PET-OMat-S (machine-learned potential) run on RhPdNi2Sn2 (P4mm) finished: bulk modulus = 144 GPa
DFT (r2SCAN) run on AlAs6Ga6Sb (R3m) finished: volume = 24 Å³ per atom
HSEsol run on AsCaCuLaP (Cm) finished: calculated smallest direct gap = 1.400 eV
MGGAC run on Nb3Mn (P4/nmm) (remark: not the ground state) finished: net magnetic moment = 0.7 μB per atom
DFT (r2SCAN) run on Fe6In2Pb3Sn (Imm2) (remark: not the ground state) finished: volume = 20 Å³ per atom
DFT (PBEsol) run on AlBiHfPt2Zr (I-4) finished: hole mass (harmonic mean over directions) = 0.622 m_e
GAM run on InGaS3 (P61), at 1.5 GPa finished: mean electron effective mass = 0.27 electron masses
r²SCAN-L run on Au2Ge2U (I4/mmm) (remark: not the ground state) finished: net magnetic moment = 0.6 μB per atom
DFT (PBEsol) run on F2OP2Sr2Ti2 (I4/mmm) finished: density of states within about 0.2 eV of the Fermi level = 0.420 states/eV per atom, shear modulus (Hill average) = 48.38 GPa, Young's modulus (Hill average) = 122.6 GPa, elastic constant C11 = 197.0 GPa, elastic constant C12 = 83.27 GPa, elastic constant C13 = 45.67 GPa
PET-MAD-S 1.6 (machine-learned potential) run on PbTi7 (I4/mmm) finished: elastic constant C44 = 54.25 GPa, Poisson's ratio (Hill average) = 0.341
DFT (LDA) run on Mg5ZnSTe5 (P3m1) finished: formation energy = -0.8 eV per atom
hybrid DFT (HSE06) run on Li3NbS2Se2 (Cmm2), -0.8% biaxial strain in the (100) plane finished: calculated smallest direct gap = 3.758 eV
DFT (r2SCAN) run on Cr7Ge (Pm-3), +2% biaxial strain in the (111) plane finished: lattice constant a = 4.565 Å, density = 7.628 g/cm³, longest distance from Cr to its first shell of neighbours = 2.825 Å, strain normal to the (111) plane = -2.027 %
HSE12s run on L12 TiPd3 (Pm-3m), -2.4% uniaxial strain along [111] finished: calculated band gap = 0.0 eV
SevenNet-l3i5 (machine-learned potential) run on As2Mg (Cmce) finished: shear modulus (Hill average) = 18.44 GPa, Young's modulus (Hill average) = 49.35 GPa, Poisson's ratio (Hill average) = 0.338, longitudinal speed of sound in a polycrystal = 4.172 km/s, transverse speed of sound in a polycrystal = 2.064 km/s, elastic Debye temperature = 245.2 K
SevenNet-l3i5 (machine-learned potential) run on Sc2S3 (Fddd), +2.4% biaxial strain in the (001) plane finished: volume = 22 Å³ per atom